Computed values

Calculations on p-type carriers in monoclinic SiP2O7 with HSE06+SOC (remark: The holes are so heavy that they may hop rather than move in bands, which the calculation assumes) yield a Seebeck coefficient α for a doping density of 1e+18/cm³ at 600 K of 803 μV/K, a Seebeck coefficient α for a doping density of 1e+19/cm³ at 600 K of 604 μV/K, a Seebeck coefficient α for a doping density of 1e+20/cm³ at 600 K of 406 μV/K and a Seebeck coefficient α for a doping density of 1e+21/cm³ at 600 K of 212 μV/K.

Calculations on mobile electrons in AlCoMnTa (F-43m) with HSE06+SOC yield a Seebeck coefficient α for a doping density of 1e+18/cm³ at 600 K of -780 μV/K, a Seebeck coefficient α for a doping density of 1e+19/cm³ at 600 K of -582 μV/K, a Seebeck coefficient α for a doping density of 1e+20/cm³ at 600 K of -388 μV/K and a Seebeck coefficient α for a doping density of 1e+21/cm³ at 600 K of -220 μV/K.

Calculations on p-type carriers in stannite HgCu2SiTe4 with HSE06+SOC yield a Seebeck coefficient α for a doping density of 1e+18/cm³ at 600 K of 522 μV/K, a Seebeck coefficient α for a doping density of 1e+19/cm³ at 600 K of 331 μV/K, a Seebeck coefficient α for a doping density of 1e+20/cm³ at 600 K of 155 μV/K and a Seebeck coefficient α for a doping density of 1e+21/cm³ at 600 K of 63 μV/K.

Calculations on p-type carriers in BaNa2Si2O6 (P2_1) with r²SCAN+SOC yield a Seebeck coefficient α for a doping density of 1e+18/cm³ at 600 K of 780 μV/K, a Seebeck coefficient α for a doping density of 1e+19/cm³ at 600 K of 582 μV/K, a Seebeck coefficient α for a doping density of 1e+20/cm³ at 600 K of 383 μV/K and a Seebeck coefficient α for a doping density of 1e+21/cm³ at 600 K of 190 μV/K.

Calculations on mobile electrons in Sr2OTe (P4/nmm) with HSE06+SOC yield a Seebeck coefficient α for a doping density of 1e+18/cm³ at 600 K of -472 μV/K, a Seebeck coefficient α for a doping density of 1e+19/cm³ at 600 K of -278 μV/K and a Seebeck coefficient α for a doping density of 1e+20/cm³ at 600 K of -110 μV/K.

Calculations on electrons in InV3O9 (C2/c) with HSE06+SOC yield a Seebeck coefficient α for a doping density of 1e+18/cm³ at 600 K of -726 μV/K, a Seebeck coefficient α for a doping density of 1e+19/cm³ at 600 K of -528 μV/K, a Seebeck coefficient α for a doping density of 1e+20/cm³ at 600 K of -330 μV/K and a Seebeck coefficient α for a doping density of 1e+21/cm³ at 600 K of -132 μV/K.

Calculations on mobile electrons in SnCa2O4 (Cmce) with HSE06+SOC yield a Seebeck coefficient α for a doping density of 1e+18/cm³ at 600 K of -471 μV/K, a Seebeck coefficient α for a doping density of 1e+19/cm³ at 600 K of -276 μV/K and a Seebeck coefficient α for a doping density of 1e+20/cm³ at 600 K of -109 μV/K.

Calculations on mobile electrons in Sn2CaO5 (P-1) with r²SCAN+SOC yield a Seebeck coefficient α for a doping density of 1e+18/cm³ at 600 K of -443 μV/K, a Seebeck coefficient α for a doping density of 1e+19/cm³ at 600 K of -250 μV/K and a Seebeck coefficient α for a doping density of 1e+20/cm³ at 600 K of -92 μV/K.

With HSE06+SOC, we obtain for p-type carriers in Ti4Sr3BaO12 (P4/mmm) a Seebeck coefficient α for a doping density of 1e+18/cm³ at 600 K of 794 μV/K, a Seebeck coefficient α for a doping density of 1e+19/cm³ at 600 K of 596 μV/K, a Seebeck coefficient α for a doping density of 1e+20/cm³ at 600 K of 398 μV/K and a Seebeck coefficient α for a doping density of 1e+21/cm³ at 600 K of 206 μV/K.

With HSE06+SOC, we obtain for holes in beta-PtO2 (Pnnm) a Seebeck coefficient α for a doping density of 1e+18/cm³ at 600 K of 819 μV/K, a Seebeck coefficient α for a doping density of 1e+19/cm³ at 600 K of 621 μV/K, a Seebeck coefficient α for a doping density of 1e+20/cm³ at 600 K of 423 μV/K and a Seebeck coefficient α for a doping density of 1e+21/cm³ at 600 K of 230 μV/K.

With r²SCAN+SOC, we obtain for holes in Ta2NiSe7 (C2/m) (remark: The undoped crystal's own electrons and holes change the coefficient by 10 μV/K or more up to 10²⁰ per cm³ at 300 K, up to 10²¹ at 600 K and up to 10²¹ at 900 K, and the second set's often at heavier doping and lower temperature too. Those values, of which some even have their sign reversed, hang on the overlap, and on giving electrons and holes the same relaxation time. r2SCAN can close a real gap. HSE06 gives these bands no gap) a Seebeck coefficient α for a doping density of 1e+18/cm³ at 600 K of 1 μV/K, a Seebeck coefficient α for a doping density of 1e+19/cm³ at 600 K of 1 μV/K, a Seebeck coefficient α for a doping density of 1e+20/cm³ at 600 K of 6 μV/K and a Seebeck coefficient α for a doping density of 1e+21/cm³ at 600 K of 42 μV/K.

Calculations on electrons in LaP3O9 (C2221) with HSE06+SOC yield a Seebeck coefficient α for a doping density of 1e+18/cm³ at 600 K of -503 μV/K, a Seebeck coefficient α for a doping density of 1e+19/cm³ at 600 K of -306 μV/K, a Seebeck coefficient α for a doping density of 1e+20/cm³ at 600 K of -129 μV/K and a Seebeck coefficient α for a doping density of 1e+21/cm³ at 600 K of -28 μV/K.

With HSE06+SOC, we obtain for mobile electrons in C2H2BrN3Zn (P2_1/c) a Seebeck coefficient α for a doping density of 1e+18/cm³ at 600 K of -740 μV/K, a Seebeck coefficient α for a doping density of 1e+19/cm³ at 600 K of -541 μV/K, a Seebeck coefficient α for a doping density of 1e+20/cm³ at 600 K of -343 μV/K and a Seebeck coefficient α for a doping density of 1e+21/cm³ at 600 K of -146 μV/K.

Calculations on electrons in AlVO4 (C2221) with HSE06+SOC yield a Seebeck coefficient α for a doping density of 1e+18/cm³ at 600 K of -809 μV/K, a Seebeck coefficient α for a doping density of 1e+19/cm³ at 600 K of -610 μV/K, a Seebeck coefficient α for a doping density of 1e+20/cm³ at 600 K of -412 μV/K and a Seebeck coefficient α for a doping density of 1e+21/cm³ at 600 K of -216 μV/K.

With r²SCAN+SOC, we obtain for electrons in Rb2TiSi3O9 (P63/m) (remark: The electrons are so heavy that they may hop rather than move in bands, which the calculation assumes) a Seebeck coefficient α for a doping density of 1e+18/cm³ at 600 K of -848 μV/K, a Seebeck coefficient α for a doping density of 1e+19/cm³ at 600 K of -650 μV/K, a Seebeck coefficient α for a doping density of 1e+20/cm³ at 600 K of -451 μV/K and a Seebeck coefficient α for a doping density of 1e+21/cm³ at 600 K of -250 μV/K.

Calculations on p-type carriers in orthorhombic InAgSe2 with HSE06+SOC yield a Seebeck coefficient α for a doping density of 1e+18/cm³ at 600 K of 588 μV/K, a Seebeck coefficient α for a doping density of 1e+19/cm³ at 600 K of 392 μV/K, a Seebeck coefficient α for a doping density of 1e+20/cm³ at 600 K of 212 μV/K and a Seebeck coefficient α for a doping density of 1e+21/cm³ at 600 K of 82 μV/K.

Calculations on electrons in AgCu2PSe4 (I-42m) with HSE06+SOC yield a Seebeck coefficient α for a doping density of 1e+18/cm³ at 600 K of -367 μV/K, a Seebeck coefficient α for a doping density of 1e+19/cm³ at 600 K of -199 μV/K, a Seebeck coefficient α for a doping density of 1e+20/cm³ at 600 K of -126 μV/K and a Seebeck coefficient α for a doping density of 1e+21/cm³ at 600 K of -69 μV/K.

Calculations on p-type carriers in ZnAgPO4 (P2_1/c) with HSE06+SOC yield a Seebeck coefficient α for a doping density of 1e+18/cm³ at 600 K of 798 μV/K, a Seebeck coefficient α for a doping density of 1e+19/cm³ at 600 K of 600 μV/K, a Seebeck coefficient α for a doping density of 1e+20/cm³ at 600 K of 402 μV/K and a Seebeck coefficient α for a doping density of 1e+21/cm³ at 600 K of 202 μV/K.

Calculations on p-type carriers in NbAlBaO5 (C2/c) with HSE06+SOC yield a Seebeck coefficient α for a doping density of 1e+18/cm³ at 600 K of 782 μV/K, a Seebeck coefficient α for a doping density of 1e+19/cm³ at 600 K of 584 μV/K, a Seebeck coefficient α for a doping density of 1e+20/cm³ at 600 K of 386 μV/K and a Seebeck coefficient α for a doping density of 1e+21/cm³ at 600 K of 192 μV/K.

Calculations on mobile electrons in quartz-type GaPO4 with r²SCAN+SOC yield a Seebeck coefficient α for a doping density of 1e+18/cm³ at 600 K of -495 μV/K, a Seebeck coefficient α for a doping density of 1e+19/cm³ at 600 K of -300 μV/K and a Seebeck coefficient α for a doping density of 1e+20/cm³ at 600 K of -126 μV/K.

Calculations on mobile electrons in ZnMgO2 (R-3m) with r²SCAN+SOC yield a Seebeck coefficient α for a doping density of 1e+18/cm³ at 600 K of -429 μV/K, a Seebeck coefficient α for a doping density of 1e+19/cm³ at 600 K of -237 μV/K and a Seebeck coefficient α for a doping density of 1e+20/cm³ at 600 K of -83 μV/K.

Calculations on holes in Na2Sn(OH)6 (R-3) with r²SCAN+SOC (remark: The holes are so heavy that they may hop rather than move in bands, which the calculation assumes) yield a Seebeck coefficient α for a doping density of 1e+18/cm³ at 600 K of 833 μV/K, a Seebeck coefficient α for a doping density of 1e+19/cm³ at 600 K of 634 μV/K, a Seebeck coefficient α for a doping density of 1e+20/cm³ at 600 K of 436 μV/K and a Seebeck coefficient α for a doping density of 1e+21/cm³ at 600 K of 234 μV/K.

Calculations on electrons in Pt2SeS (P-4m2) with HSE06+SOC yield a Seebeck coefficient α for a doping density of 1e+18/cm³ at 600 K of -634 μV/K, a Seebeck coefficient α for a doping density of 1e+19/cm³ at 600 K of -436 μV/K, a Seebeck coefficient α for a doping density of 1e+20/cm³ at 600 K of -244 μV/K and a Seebeck coefficient α for a doping density of 1e+21/cm³ at 600 K of -88 μV/K.

Calculations on p-type carriers in Mo3CsS3 (P6_3/m) with r²SCAN+SOC (remark: The undoped crystal's own electrons and holes change the coefficient by 10 μV/K or more up to 10²⁰ per cm³ at 300 K, up to 10²⁰ at 600 K and up to 10²⁰ at 900 K, and the second set's often at heavier doping and lower temperature too. Those values, of which some even have their sign reversed, hang on the gap, and on giving electrons and holes the same relaxation time. r2SCAN usually makes a gap too narrow. HSE06 gives these bands a gap of 0.02 eV) yield a Seebeck coefficient α for a doping density of 1e+18/cm³ at 600 K of -2 μV/K, a Seebeck coefficient α for a doping density of 1e+19/cm³ at 600 K of -1 μV/K and a Seebeck coefficient α for a doping density of 1e+20/cm³ at 600 K of 1 μV/K.

With HSE06+SOC, we obtain for p-type carriers in Sc2BaS4 (Pnma) a Seebeck coefficient α for a doping density of 1e+18/cm³ at 600 K of 602 μV/K, a Seebeck coefficient α for a doping density of 1e+19/cm³ at 600 K of 406 μV/K, a Seebeck coefficient α for a doping density of 1e+20/cm³ at 600 K of 222 μV/K and a Seebeck coefficient α for a doping density of 1e+21/cm³ at 600 K of 90 μV/K.

Calculations on p-type carriers in α-WNbLiO6 with r²SCAN+SOC yield a Seebeck coefficient α for a doping density of 1e+18/cm³ at 600 K of 698 μV/K, a Seebeck coefficient α for a doping density of 1e+19/cm³ at 600 K of 499 μV/K, a Seebeck coefficient α for a doping density of 1e+20/cm³ at 600 K of 302 μV/K and a Seebeck coefficient α for a doping density of 1e+21/cm³ at 600 K of 114 μV/K.

Calculations on mobile electrons in CdHgTe2 (P-4m2) with HSE06+SOC yield a Seebeck coefficient α for a doping density of 1e+18/cm³ at 600 K of -210 μV/K and a Seebeck coefficient α for a doping density of 1e+19/cm³ at 600 K of -83 μV/K.

Calculations on p-type carriers in SrS3 (P-42_1m) with r²SCAN+SOC yield a Seebeck coefficient α for a doping density of 1e+18/cm³ at 600 K of 795 μV/K, a Seebeck coefficient α for a doping density of 1e+19/cm³ at 600 K of 596 μV/K, a Seebeck coefficient α for a doping density of 1e+20/cm³ at 600 K of 399 μV/K and a Seebeck coefficient α for a doping density of 1e+21/cm³ at 600 K of 207 μV/K.

With r²SCAN+SOC, we obtain for mobile electrons in V2O5 (Pnma) a Seebeck coefficient α for a doping density of 1e+18/cm³ at 600 K of -763 μV/K, a Seebeck coefficient α for a doping density of 1e+19/cm³ at 600 K of -564 μV/K, a Seebeck coefficient α for a doping density of 1e+20/cm³ at 600 K of -367 μV/K and a Seebeck coefficient α for a doping density of 1e+21/cm³ at 600 K of -174 μV/K.

With HSE06+SOC, we obtain for electrons in Pb2ZrTiO6 (Cm) a Seebeck coefficient α for a doping density of 1e+18/cm³ at 600 K of -590 μV/K, a Seebeck coefficient α for a doping density of 1e+19/cm³ at 600 K of -393 μV/K, a Seebeck coefficient α for a doping density of 1e+20/cm³ at 600 K of -207 μV/K and a Seebeck coefficient α for a doping density of 1e+21/cm³ at 600 K of -75 μV/K.

Calculations on holes in Cu3TaSe2S2 (Cmm2) with r²SCAN+SOC yield a Seebeck coefficient α for a doping density of 1e+18/cm³ at 600 K of 679 μV/K, a Seebeck coefficient α for a doping density of 1e+19/cm³ at 600 K of 482 μV/K, a Seebeck coefficient α for a doping density of 1e+20/cm³ at 600 K of 291 μV/K and a Seebeck coefficient α for a doping density of 1e+21/cm³ at 600 K of 129 μV/K.

Calculations on mobile electrons in ScAgP2Se6 (P-31c) with r²SCAN+SOC yield a Seebeck coefficient α for a doping density of 1e+18/cm³ at 600 K of -756 μV/K, a Seebeck coefficient α for a doping density of 1e+19/cm³ at 600 K of -558 μV/K, a Seebeck coefficient α for a doping density of 1e+20/cm³ at 600 K of -358 μV/K and a Seebeck coefficient α for a doping density of 1e+21/cm³ at 600 K of -155 μV/K.